{"formula": "Cd2OS", "sg": "Cm", "xc": "DFT-r2SCAN", "remark": "signs depend on the cell's orientation", "piezoelectric strain constant d31 [pC/N]": 8.0, "piezoelectric strain constant d32 [pC/N]": -7.1, "piezoelectric strain constant d33 [pC/N]": -3.9, "piezoelectric strain constant d35 [pC/N]": -23.0}
{"formula": "Al2 F2 O8 P2 Sr1", "sg": "P2_12_12_1, orthorhombic", "case": "negative charge carriers (e⁻)", "xc": "r²SCAN with spin–orbit coupling", "maximum PF/τ at room temperature [×10¹⁰ W/(m K² s)]": 3.7, "maximum PF/τ at 600 K [×10¹⁰ W/(m K² s)]": 9.6, "maximum PF/τ at 900 K [×10¹⁰ W/(m K² s)]": 15}
{"formula": "Hf1 O8 P2 Sn1", "sg": "C2/m, monoclinic", "case": "holes in the valence band", "xc": "HSE06 with spin–orbit coupling", "Seebeck coefficient at 900 K and a carrier concentration of 1e+18 cm⁻³ [μV K⁻¹]": 762, "Seebeck coefficient at 900 K and a carrier concentration of 1e+19 cm⁻³ [μV K⁻¹]": 563, "Seebeck coefficient at 900 K and a carrier concentration of 1e+20 cm⁻³ [μV K⁻¹]": 365, "Seebeck coefficient at 900 K and a carrier concentration of 1e+21 cm⁻³ [μV K⁻¹]": 170}
{"formula": "LiU3O8", "sg": "Amm2", "case": "at 600 K", "xc": "r²SCAN+U", "median heat-carrier MFP [nm]": 11, "median group speed of heat-conducting phonon modes [km/s]": 2.8, "median τ of heat-carrying phonons [ps]": 3.3}
{"formula": "Bi6O8S", "sg": "R-3", "xc": "DFT-r2SCAN", "Bi phonon band center [cm⁻¹]": 101, "O phonon band center [cm⁻¹]": 368, "S phonon band center [cm⁻¹]": 157}
{"formula": "TeO3", "sg": "P6322", "xc": "DFT-r2SCAN", "highest polar LO phonon frequency [cm⁻¹]": 832}
{"formula": "O13 P3 Rh1 Si2", "sg": "P321, trigonal", "xc": "DFT-r2SCAN", "highest polar LO phonon frequency [cm⁻¹]": 1289}
{"formula": "B2 Fe5 Si1", "sg": "I4/mcm, tetragonal", "xc": "DFT-r2SCAN", "Fe phonon band center [cm⁻¹]": 230, "Si phonon band center [cm⁻¹]": 360, "B phonon band center [cm⁻¹]": 524}
{"formula": "manganese scandium hafnium sulfide (MnSc2HfS6)", "sg": "R3, rhombohedral", "xc": "DFT-r2SCAN", "remark": "without LO-TO splitting", "maximum zone-center phonon frequency (no LO-TO splitting) [cm⁻¹]": 358}
{"formula": "As4 Be1 Cd1 Ge2", "sg": "I-4, tetragonal", "case": "300 K", "xc": "DFT-r2SCAN", "median heat-carrier MFP [nm]": 270, "median group speed of heat-conducting phonon modes [km/s]": 2.3, "median τ of heat-carrying phonons [ps]": 100}
{"formula": "hexagonal rhodium monoboride", "xc": "DFT-r2SCAN", "temperature coefficient of resistivity at room temperature [% per K]": 0.41, "ρ(77 K) [uOhm cm]": 0.86, "electrical resistivity ρ at room temperature of a 8 nm wire oriented along the most favourable of the three axes [uOhm cm]": 18, "current-weighted MFP at room temperature [nm]": 26, "τ_Drude (300 K) [fs]": 28, "Wiedemann–Franz electronic thermal conductivity at room temperature [W m⁻¹ K⁻¹]": 99}
{"formula": "palladium scandium oxide (Pd2Sc2O7)", "sg": "Fd-3m, cubic", "case": "600 K", "xc": "DFT-r2SCAN", "phonon frequency below which 50% of the heat is carried [cm⁻¹]": 66, "phonon frequency below which 90% of the heat is carried [cm⁻¹]": 190}
{"formula": "rubidium gadolinium oxide (RbGdO2)", "sg": "R-3m, rhombohedral", "xc": "r²SCAN and HSE06", "highest polar LO phonon frequency [cm⁻¹]": 501}
{"formula": "zinc indium sulfide (Zn5In2S8)", "sg": "I-4m2, tetragonal", "case": "600 K", "xc": "DFT-r2SCAN", "median heat-carrier MFP [nm]": 75, "median group speed of heat-conducting phonon modes [km/s]": 2.4, "median τ of heat-carrying phonons [ps]": 26}
{"formula": "Fe1 Ge2 La1 O7", "sg": "P2_1/c, monoclinic", "xc": "r²SCAN+U and HSE06", "highest polar LO phonon frequency [cm⁻¹]": 879}
{"formula": "AsO2", "sg": "Pnma", "measured": "As2O4 (phase not stated): formation enthalpy -734.8 kJ/mol (298 K)", "xc": "r²SCAN+rVV10", "formation energy [eV/atom]": -1.28}
{"formula": "lanthanum copper oxide (La2Cu2O5)", "sg": "C2/m, monoclinic", "case": "600 K", "xc": "DFT-r2SCAN", "3rd-order/2nd-order force ratio in percent for thermal displacements with classical statistics": 25, "four-phonon share of heat-carrying phonon scattering in per cent": 11, "Wigner coherence term as a percentage of total κ_L": 16}
{"formula": "monazite-type LaAsO4", "sg": "P21/c", "xc": "DFT-r2SCAN", "energy above the convex hull [meV atom⁻¹]": 0.0, "cohesive energy E_c [eV/atom]": 5.64, "mass per unit volume [g/cm3]": 5.53}
{"formula": "barium borophosphate", "sg": "P3_121, trigonal", "case": "300 K", "xc": "DFT-r2SCAN", "median heat-carrier MFP [nm]": 9.1, "median group speed of heat-conducting phonon modes [km/s]": 2.9, "median τ of heat-carrying phonons [ps]": 4.3}
{"formula": "ordered Ta0.5Nb0.5Pt", "sg": "Cmmm, orthorhombic", "xc": "DFT-r2SCAN", "maximum phonon energy [meV]": 32}
{"formula": "Ca2TiSnSi2O10", "sg": "P-1", "xc": "DFT-r2SCAN", "phonon free energy at 50 K [meV atom⁻¹]": 80, "phonon free energy at 100 K [meV atom⁻¹]": 79, "phonon free energy at 200 K [meV atom⁻¹]": 72, "phonon free energy at 298 K [meV atom⁻¹]": 58, "phonon free energy at 600 K [meV atom⁻¹]": -18, "phonon free energy at 1000 K [meV atom⁻¹]": -172}
{"formula": "barium strontium yttrium oxide (BaSr2Y6O12)", "sg": "P-6, hexagonal", "case": "600 K", "xc": "DFT-r2SCAN", "phonon frequency below which 50% of the heat is carried for a grain size of 100 nm [cm⁻¹]": 92, "phonon frequency below which 90% of the heat is carried for a grain size of 100 nm [cm⁻¹]": 238}
{"formula": "Ca2ZnN2", "sg": "I4/mmm", "case": "at 600 K", "xc": "DFT-r2SCAN", "κ_lat [W m⁻¹ K⁻¹]": 5.8, "isotopically pure lattice thermal conductivity [W m⁻¹ K⁻¹]": 6.0, "phonon thermal conductivity κ_ph in grains of size 100 nm [W m⁻¹ K⁻¹]": 4.6, "phonon thermal diffusivity [mm²/s]": 2.4, "volumetric heat capacity at constant volume [MJ/(m³ K)]": 2.46, "mode-heat-capacity-weighted average anharmonic linewidth as a percentage of frequency": 3.5}
{"formula": "barium zinc arsenide (Ba2ZnAs2)", "sg": "Cmc2_1, orthorhombic", "case": "600 K", "xc": "r²SCAN+rVV10", "lattice contribution to the thermal conductivity along a within one grain of size 100 nm [W m⁻¹ K⁻¹]": 1.2, "b-axis κ_ph within one 100 nm crystallite [W m⁻¹ K⁻¹]": 0.43, "intragranular κ_lat along the c axis (grain size 100 nm) [W m⁻¹ K⁻¹]": 0.52}